{"compound": "Al2CS", "space_group": "P-4m2", "method": "r²SCAN", "largest longitudinal e [C/m²]": 0.01, "largest longitudinal d [pC/N]": 0.0, "largest shear d [pC/N]": 1.2, "size of hydrostatic d [pC/N]": 0.0, "largest longitudinal g [mV m/N]": 0.4, "largest thickness coupling k2 [%]": 0.0}
{"compound": "V4O7F5", "space_group": "P1", "method": "r²SCAN+U and HSE06", "largest longitudinal e [C/m²]": 2.14, "largest longitudinal d [pC/N]": 26.0, "largest shear d [pC/N]": 42.1, "largest longitudinal g [mV m/N]": 190, "largest thickness coupling k2 [%]": 36.1, "largest shear thickness coupling k2 [%]": 32.6}